DFT results

crystal & symmetry & method & result \\
\hline
stannite CdAg2GeSe4 & - & r²SCAN+rVV10 & ρ_calc 5.72 g/cm^3; signed distance to the hull of all other phases (positive above) 21 meV/atom; cohesive energy Ec 3.15 eV atom⁻¹ \\
RbBiSe2 & R-3m & r²SCAN+rVV10 & ρ_calc 5.94 g/cm^3; signed distance to the hull of all other phases (positive above) -43 meV/atom; cohesive energy Ec 3.11 eV atom⁻¹ \\
Be3(PO4)2·2H2O & C2/c, #15 & r²SCAN+rVV10 & ρ_calc 2.48 g/cm^3; signed distance to the hull of all other phases (positive above) -14 meV/atom; cohesive energy Ec 5.22 eV atom⁻¹ \\
As2TeS2 & C2/m, #12 & rev-vdW-DF2 & ρ_calc 4.71 g/cm^3; signed distance to the hull of all other phases (positive above) 18 meV/atom \\